First-principles data

compound; case; method; remark; result
amorphous silicon oxycarbide with 9% C and no H (modelled as Si42C10O64); reaction Si-C + NH3 → Si-NH2 + H-C of one molecule with one Si-C bond, at one 1.96 Å bond picked for a low product, with the attacked Si bonded to 3 O and 1 C, and the leaving C to 4 Si at angles of 105°, 106° and 127° to the bond; rev-vdW-DF2 on r²SCAN+rVV10 geometries; "the same calculation in r2SCAN+rVV10 missed its lab check on reaction energies; the glass is a bond-switching model"; energy of the product minus that of the free molecule plus the empty glass -1.63 eV
bond scission of adsorbed BN(CH3)2 that gives N(CH3)2* and B* on molybdenum (111); -; r²SCAN+rVV10//rev-vdW-DF2; not checked against measurements; ΔE_rxn (species adsorbed separately) 0.11 eV
amorphous HfO2 with an unpassivated surface; "etch step *HfF3 + HF(g) → *HfF3-F + H (on 1 O) (HF splitting its H-F bond; once the site has reacted with 3 HF), lateral cell area of 1.19 nm²"; ωB97M-V//r²SCAN+rVV10; "not checked against measurements; one patch of a glass that a learned potential made; other bonds change too; the product isn't quite the equation's"; product energy with respect to the separated reactants -0.54 eV
scission of surface-bound Al(CH2CHCH2)I2 into surface-bound AlI2 and CH2CHCH2 on the Al/Rh termination of RhAl(110); -; rev-vdW-DF2; "this method puts whole depositions too far uphill; a pose with a barely broken bond is lower"; ΔE_rxn (species adsorbed separately) 0.17 eV
the reaction SiOH* → OH* + Si* on Si-terminated hexagonal MoSi2(10-11); -; r²SCAN+rVV10//rev-vdW-DF2; not checked against measurements; ΔE_rxn (species adsorbed separately) -0.22 eV
clean Cu(100) surface; reaction MoOCl4 → MoOCl3* + Cl*, lateral cell area: 1.01 nm²; rev-vdW-DF2//r²SCAN+rVV10; not checked against measurements; reaction energy before product desorption, relative to the separated reactants -2.78 eV
Ru(0001)-(1×1)-H with H in fcc sites; "reaction SiMe3(NMe2) → C5H14NSi* + H* (by C-H scission; SiMe3(NMe2) = (dimethylamino)trimethylsilane), lateral cell area: 1.01 nm²"; optB88-vdW//r²SCAN+rVV10; not checked against measurements; reaction energy before product desorption, relative to the separated reactants 0.39 eV
AlH(CH3)I* → Al(CH3)I* + H* on the Al-terminated θ-CuAl2(001) surface; -; rev-vdW-DF2; this method puts whole depositions too far uphill; ΔE_rxn (species adsorbed separately) 0.22 eV
the reaction cyclo[CH2CH2CH2CHCH2CH2CHCH]* → cod* + H* on Al/Ir-terminated IrAl(110); cod: 1,5-cyclooctadiene; rev-vdW-DF2; not checked against measurements; ΔE_rxn (species adsorbed separately) -0.58 eV
reaction RhF2* + H* → RhF* + HF* on the Rh(111) surface; -; r²SCAN+rVV10//rev-vdW-DF2; "this method puts whole depositions too far uphill; the slab's lower magnetic state isn't used"; ΔE_rxn (species adsorbed separately) 0.81 eV
OH-covered a-SiO2 with 4.1 OH nm⁻²; "reaction O-SiH2(NEt2)* → O-SiH2(NHEt)* + CH2=CH2 (alkene elimination; following O-H* + SiH2(NEt2)2 → O-SiH2(NEt2)* + HNEt2; the grafted Si is bonded to one O of the surface), 1.45 nm² slab cell"; RPBE//r²SCAN+rVV10; "not checked against measurements; one patch of a glass that a learned potential made"; "ΔE to the non-interacting products (reaction energy) 0.36 eV; best-site reaction energy, products separated 0.37 eV; ΔE_rxn (adsorbed products, before desorption) 0.59 eV; desorption energy of the gas-phase product -0.23 eV"
reaction Ni(Cp)* → Ni* + (Cp)* on Al/Ni-terminated NiAl(110) precovered with 12.8 Al per nm²; simulation cell of 0.94 nm² in the surface plane; rev-vdW-DF2; "this method puts whole depositions too far uphill; the surface itself rearranges"; ΔE_rxn (species adsorbed separately) -0.15 eV